According to DFT (r2SCAN), a neutral phosphorus vacancy defect (site 5 of 5) in rhombohedral AlIn6P5Sb2 (R3m) (relative to the pure elements, supercell of 42 atoms) (remark: doubtful) has a formation enthalpy of 2.8 eV.
According to DFT (PBEsol), a neutral phosphorus vacancy defect (site 3 of 7) in triclinic AsGa4In4P7 (P1) (relative to the pure elements, supercell of 32 atoms) has a formation enthalpy of 2.1 eV.
At the AM05 level, a neutral Bi vacancy (site 2 of 3) in Ba5Bi3O (Fmmm) (36-atom cell, from the pure elements) (remark: doubtful: it includes the strain energy of another functional's geometry) shows a formation enthalpy of 1.7 eV.
According to r²SCAN+D3(BJ)-ATM, a neutral rhodium-on-hafnium antisite in tetragonal intermetallic HfIrRh2 (P4/mmm) (relative to the pure elements, supercell of 32 atoms) has a formation enthalpy of 3.5 eV.
According to DFT (PBEsol), a neutral magnesium-on-silver antisite in tetragonal intermetallic Ca3Mg2Ag (P4/mmm) (relative to the pure elements, supercell of 24 atoms) has a formation enthalpy of 0.6 eV.
At the DFT (PBEsol) level, a neutral tellurium vacancy defect (site 4 of 4) in monoclinic ordered Sn0.5Ge0.5Te (Pm) (relative to the pure elements, supercell of 32 atoms) (remark: doubtful) shows a formation enthalpy of 1.8 eV.
According to DFT (PBEsol), a neutral palladium-on-indium antisite in rhombohedral intermetallic Sc4RhPd2In (R-3m) (relative to the pure elements, supercell of 32 atoms) has a formation enthalpy of -0.7 eV.
According to WC, a neutral hafnium-on-nickel antisite (3-fold site) in monoclinic hafnium titanium nickel silicide (HfTi2Ni2Si3) (Pm) (relative to the pure elements, supercell of 32 atoms) (remark: doubtful: it includes the strain energy of another functional's geometry) has a formation enthalpy of 0.9 eV.
According to DFT (r2SCAN), a neutral arsenic-on-antimony antisite (site 4 of 4) in rhombohedral AsGa4InSb4 (R3m) (relative to the pure elements, supercell of 30 atoms) has a formation enthalpy of -0.2 eV.
At the SevenNet-l3i5 (machine-learned potential) level, a neutral platinum-on-magnesium antisite in trigonal AlCuMg3PtY3 (P3) (relative to the pure elements, supercell of 27 atoms) (remark: doubtful: it relaxed to a cell whose proportions differ from the given one's by over 8%) shows a formation enthalpy of -1.4 eV.
At the DFT (PBEsol) level, a neutral Ca vacancy (next to 2 Ba, 4 Ca and 6 Sr) in Ba2Sr3Ca4 (C2/m) (36-atom cell, from the pure elements) shows a formation enthalpy of 1.0 eV.
At the MACE-MPA-0 (machine-learned potential) level, a neutral beryllium vacancy defect (12-fold site) in tetragonal intermetallic Be12Mo (I4/mmm) (supercell of 52 atoms, under molybdenum-rich conditions) shows a formation enthalpy of 1.4 eV.